Computed values

We ran VASP (PBE) on the cation-first GaInAsSb/InAs interface with InAs under +0.25% strain (remark: positive if it keeps its carrier in the second material) and found that its valence band offset is -0.326 eV and its conduction band offset is 0.162 eV.
When AlInAs2 on GaInAs2 at +0% strain, cation first is calculated with our DFT code (LDA) (remark: positive if it keeps its carrier in the second material), the valence band offset is 0.216 eV and the conduction band offset is 0.599 eV.
We ran our DFT code (r2SCAN) on InP on InAs at −1% strain, anion first (remark: positive if it keeps its carrier in the second material) and found that its valence band offset is 0.213 eV and its conduction band offset is 0.563 eV.
When Al₃InAs₄/Ge₇Sn (anion first, ε = +0.2% in Ge₇Sn) is calculated with HSE06 with PBE spin-orbit shift and PBE potential alignment (remark: positive if it keeps its carrier in the second material), the valence band offset is 0.822 eV and the conduction band offset is 1.18 eV.
When Al₂GaInP₄/Si (cation-first stacking, ε_Si = +1.25%) is calculated with HSE06 with PBE spin-orbit shift and PBE potential alignment (remark: positive if it keeps its carrier in the second material), the valence band offset is 1.13 eV and the conduction band offset is 0.150 eV.
We ran HSE06 with PBE spin-orbit shift and PBE potential alignment on Ge₇Sn on germanium strained by +0.7% (remark: positive if it keeps its carrier in the second material) and found that its valence band offset is -0.158 eV and its conduction band offset is -0.272 eV.
When Al₄AsSb₃/AlGa₃Sb₄ (anion first, ε = +0.6% in AlGa₃Sb₄) is calculated with VASP (LAK) (remark: positive if it keeps its carrier in the second material), the valence band offset is 0.418 eV and the conduction band offset is -0.0711 eV.
When Ga3InAs2Sb2 on InAs at −1.2% strain, cation first is calculated with HSE06 with PBE spin-orbit shift and PBE potential alignment (remark: positive if it keeps its carrier in the second material), the valence band offset is -0.323 eV and the conduction band offset is 0.199 eV.
We ran VASP (PBE) on Ga₄AsSb₃/GaIn₃As₄ (anion first, ε = +0.6% in GaIn₃As₄) (remark: positive if it keeps its carrier in the second material) and found that its valence band offset is -0.441 eV and its conduction band offset is 0.434 eV.